Simulation summary

- Si DB (back-bond neighbors: 1 Ge, 1 O, 1 Si) near the SiO2/strained Si0.5Ge0.5(001) interface (in-plane lattice constant of Si), at a depth of 0.7 Å in the Si0.5Ge0.5 from interface 2: HISS (remark: one site in one model; one charge is only metastable; the same calculation in HSE06 failed its lab check on Si and SiC) transition level above valence band of Si0.5Ge0.5 (0/-1) 1.21 eV
- near-interface O vacancy in HfO2/SiO2/strained Si0.5Ge0.5(001) (in-plane lattice constant of Si), 0.1 Å into the amorphous SiO2 from interface 1, the upper (001) face of Si0.5Ge0.5 against SiO2, at a site bonded to 2 Si: hybrid DFT (HSE06) (remark: one site in one model; one charge is only metastable; not converged with the cell's size; this method missed its lab check) transition level above valence band of Si0.5Ge0.5 (-1/-2) 0.95 eV, transition level below conduction band of Si0.5Ge0.5 (-1/-2) -0.21 eV, transition level above valence band of amorphous SiO2 (-1/-2) 5.43 eV, transition level below conduction band of amorphous SiO2 (-1/-2) 2.04 eV, transition level above valence band of amorphous HfO2 (-1/-2) 4.65 eV, transition level below conduction band of amorphous HfO2 (-1/-2) 0.90 eV
- interstitial H near the interface of Si0.5Ge0.5 strained to Si(001), d = 4.1 Å into Si from interface 1, 2-fold Si coordination for q = +1, 1-fold for q = -1: hybrid DFT (HSE06) (remark: one site in one model; a metastable level; this method missed its lab check) transition level above valence band of Si0.5Ge0.5 (+1/0) 0.41 eV, transition level below conduction band of Si0.5Ge0.5 (+1/0) 0.33 eV, transition level above valence band of Si (+1/0) 0.92 eV, transition level below conduction band of Si (+1/0) 0.20 eV, transition level above valence band of Si0.5Ge0.5 (0/-1) 0.13 eV, transition level below conduction band of Si0.5Ge0.5 (0/-1) 0.61 eV